Calculated properties

crystal, system, theory, remark, ¹⁷O NMR quadrupolar coupling parameter C_Q [MHz], asymmetry parameter η of the electric field gradient tensor
amorphous InGaZnO₄ quenched at 270 K/ps, "O atom (bonded to 1 In, 1 Ga and 2 Zn; 3.29 Å from the defect) at interstitial H (charge +1; as a hydroxyl; nearest metals Zn at 2.3 Å, Zn at 2.4 Å, Ga at 2.5 Å, Ga at 2.8 Å and In at 3.2 Å)", r2SCAN, such values missed their lab check; a learned potential made the glass, -3.81, 0.72